Computed values

Crystal; Symmetry; Case; Method; Remark; E_f [eV atom⁻¹]
MgCdZn₂O₄; Pm; -; revPBE; doubtful: it includes the strain energy of another functional's geometry; -1.48
Nb₂VMoO₆; R3; -; DFT-PBE; doubtful: it includes the strain energy of another functional's geometry; -2.13
Hf₅C₂N₃; I4/mmm; -; DFT-PBEsol; -; -1.63
ordered Ge₁.₅Sn₁.₅N₄; R3̄m; -; DFT-r2SCAN; -; 0.07
ordered Ta₀.₅Nb₀.₅N; Pm; -; DFT-r2SCAN; -; -1.38
KRbSn₂O₃; R3̄m; -; SevenNet-0+D3(BJ) (machine-learned potential); -; -1.54
W₂MoSi₆; C222; -; DFT-PBEsol; -; -0.45
ordered Ga₀.₂₅Al₀.₇₅As; Amm2; -; DFT-PBEsol; -; -0.40
InGaS2; R3m; -; DFT (LDA); doubtful: it includes the strain energy of another functional's geometry; -0.73
CsRbSnBr2Cl4; I-4m2; -; DFT-PBE; -; -1.48
Pd4Si3Ge; Pm; -; PET-OMAD-S (machine-learned potential); -; -0.59
MnCoB₄; Pmm2; -; PET-OMat-S (machine-learned potential); -; -0.25
Na₂Se₃; Cmc2₁; -; DFT-r2SCAN; -; -0.78
In₉Ga₃Se₆Te₅S; P31m; -; r2SCAN+D4; doubtful: it includes the strain energy of another functional's geometry; -0.53
Sn₂Si₄C₃Ge₃; P3m1; -; PET-OMAD-S (machine-learned potential); -; 0.39
ZrNb₂C₃; Immm; -; DFT-PBE; -; -0.73
AuCuSb; Pmm2; -; DFT-r2SCAN; doubtful: it includes the strain energy of another functional's geometry; 0.08
InAlGa₄As₆; P3m1; -; DFT (LDA); doubtful: it includes the strain energy of another functional's geometry; -0.30
BiSbSe₃; R3m; ultrathin sheet, 1 layer; PET-MAD-S 1.6+D3(BJ) (machine-learned potential); -; -0.30
Ta₃Nb₃CN₅; P4mm; -; DFT-r2SCAN; -; -1.06
InGaPSb; Cm; -; PET-OMAD-S+D3(BJ) (machine-learned potential); -; -0.09
LiGeNbO5; Pnma; -; SevenNet-l3i5 (machine-learned potential); -; -2.18
ordered Hf₀.₂₅Zr₀.₇₅; P6₃/mmc; -; DFT-PBEsol; -; 0.00
InGa₂N₃; Cmc2₁; -; DFT (LDA); doubtful: it includes the strain energy of another functional's geometry; -0.75